Calculated properties

* gas-phase reaction MoCpH(CO)3 → MoCp(CO)3 + H: a collision-limit estimate on ωB97M-V//PBE0-D3(BJ) (remark: not checked against measurements) log₁₀ of the upper-bound high-pressure-limit rate coefficient in s⁻¹ at 200 °C -14.6, log₁₀ of the upper-bound high-pressure-limit rate coefficient in s⁻¹ at 300 °C -9.2, log₁₀ of the upper-bound high-pressure-limit rate coefficient in s⁻¹ at 400 °C -5.4
* gas-phase reaction Zr(nBu)(NMe2)3 → Zr(NMe2)3 + nBu: a collision-limit estimate on r²SCAN-D4//PBE0-D3(BJ) (remark: not checked against measurements) log₁₀ of the upper-bound high-pressure-limit rate coefficient in s⁻¹ at 200 °C -8.9, log₁₀ of the upper-bound high-pressure-limit rate coefficient in s⁻¹ at 300 °C -3.8, log₁₀ of the upper-bound high-pressure-limit rate coefficient in s⁻¹ at 400 °C -0.2
* gas-phase reaction SnH3(CF3) → SnH2(CF3) + H: a collision-limit estimate on PBE0-D3(BJ) (remark: not checked against measurements) log₁₀ of the upper-bound high-pressure-limit rate coefficient in s⁻¹ at 200 °C -16.6, log₁₀ of the upper-bound high-pressure-limit rate coefficient in s⁻¹ at 300 °C -10.7, log₁₀ of the upper-bound high-pressure-limit rate coefficient in s⁻¹ at 400 °C -6.6
* gas-phase reaction ReO3Et → ReO3 + Et: a collision-limit estimate on CCSD(T)//PBE0-D3(BJ) (remark: not checked against measurements) log₁₀ of the upper-bound high-pressure-limit rate coefficient in s⁻¹ at 200 °C -16.0, log₁₀ of the upper-bound high-pressure-limit rate coefficient in s⁻¹ at 300 °C -9.8, log₁₀ of the upper-bound high-pressure-limit rate coefficient in s⁻¹ at 400 °C -5.5
* the gas-phase reaction GaMe2Et → GaMe2 + Et: a collision-limit estimate on ωB97M(2)//PBE0-D3(BJ) (remark: not checked against measurements) log₁₀ of the upper-bound high-pressure-limit rate coefficient in s⁻¹ at 200 °C -14.0, log₁₀ of the upper-bound high-pressure-limit rate coefficient in s⁻¹ at 300 °C -8.2, log₁₀ of the upper-bound high-pressure-limit rate coefficient in s⁻¹ at 400 °C -4.1
* gas-phase reaction GeH3(CF3) → GeH2(CF3) + H: a collision-limit estimate on r²SCAN-D4//PBE0-D3(BJ) (remark: not checked against measurements) log₁₀ of the upper-bound high-pressure-limit rate coefficient in s⁻¹ at 200 °C -20.9, log₁₀ of the upper-bound high-pressure-limit rate coefficient in s⁻¹ at 300 °C -14.2, log₁₀ of the upper-bound high-pressure-limit rate coefficient in s⁻¹ at 400 °C -9.5
* gas-phase reaction [Ge(NH2)2]2 → 2 Ge(NH2)2: a collision-limit estimate on ωB97M-V//PBE0-D3(BJ) (remark: not checked against measurements) log₁₀ of the upper-bound high-pressure-limit rate coefficient in s⁻¹ at 200 °C 11.1, log₁₀ of the upper-bound high-pressure-limit rate coefficient in s⁻¹ at 300 °C 12.5
* gas-phase reaction Cr(PF3)4 → Cr(PF3)3 + PF3: a collision-limit estimate on PBE0-D3(BJ) (remark: not checked against measurements; a ground state's spin is unsure) log₁₀ of the upper-bound high-pressure-limit rate coefficient in s⁻¹ at 200 °C 8.6, log₁₀ of the upper-bound high-pressure-limit rate coefficient in s⁻¹ at 300 °C 10.9, log₁₀ of the upper-bound high-pressure-limit rate coefficient in s⁻¹ at 400 °C 12.5
* the gas-phase reaction Ti(NMe2)3(OiPr) → Ti(NMe2)2(OiPr) + NMe2: a collision-limit estimate on CCSD(T)//PBE0-D3(BJ) (remark: not checked against measurements) log₁₀ of the upper-bound high-pressure-limit rate coefficient in s⁻¹ at 200 °C -17.2, log₁₀ of the upper-bound high-pressure-limit rate coefficient in s⁻¹ at 300 °C -10.7, log₁₀ of the upper-bound high-pressure-limit rate coefficient in s⁻¹ at 400 °C -6.1
* gas-phase reaction GeCl3(NHMe) → GeCl3 + NHMe: a collision-limit estimate on PBE0-D3(BJ) (remark: not checked against measurements) log₁₀ of the upper-bound high-pressure-limit rate coefficient in s⁻¹ at 200 °C -15.0, log₁₀ of the upper-bound high-pressure-limit rate coefficient in s⁻¹ at 300 °C -9.1, log₁₀ of the upper-bound high-pressure-limit rate coefficient in s⁻¹ at 400 °C -4.9
* gas-phase reaction [Ag(NMe2)]2 → 2 Ag(NMe2): a collision-limit estimate on ωB97M-V//PBE0-D3(BJ) (remark: not checked against measurements) log₁₀ of the upper-bound high-pressure-limit rate coefficient in s⁻¹ at 200 °C -3.1, log₁₀ of the upper-bound high-pressure-limit rate coefficient in s⁻¹ at 300 °C 0.8, log₁₀ of the upper-bound high-pressure-limit rate coefficient in s⁻¹ at 400 °C 3.6
* the gas-phase reaction BiH2(hmds) → BiH2 + hmds, hmds: bis(trimethylsilyl)amido: a collision-limit estimate on PBE0-D3(BJ) (remark: not checked against measurements) log₁₀ of the upper-bound high-pressure-limit rate coefficient in s⁻¹ at 200 °C -5.9, log₁₀ of the upper-bound high-pressure-limit rate coefficient in s⁻¹ at 300 °C -1.5, log₁₀ of the upper-bound high-pressure-limit rate coefficient in s⁻¹ at 400 °C 1.6